Simulation summary

| crystal | symmetry | method | binding energy of a hydrogen-like donor [meV] | orbital radius of a hydrogen-like donor [Å] | static permittivity that screens a point charge |
|---|---|---|---|---|---|
| Ag2SnSeS2 | Cmc2_1, no. 36 | DFT (r2SCAN) | 10.2 | 61.0 | 11.6 |